Within SOGGA, Ca3HfZr2N6 (space group C2/m) is found to have a hole mass (harmonic mean over directions) of 0.387 m_e, a highest zone-centre vibration of the computed cell of 609.8 cm⁻¹ and an energy of mixing from CaHfN2 and CaZrN2 in the R-3m structure of 0.983 meV/atom.
Within TASK, FeBaSeO6 (space group #149) (remark: doubtful) is found to have a hole mass (harmonic mean over directions) of 3.184 m_e.
Within r2SCAN+rVV10, Hg3SSe2 (space group #15) is found to have a hole mass (harmonic mean over directions) of 0.586 m_e.
Nb2VMn3Al6 intermetallic (space group #44) was studied in HISS (remark: doubtful), where its hole mass (harmonic mean over directions) equals 0.251 m_e.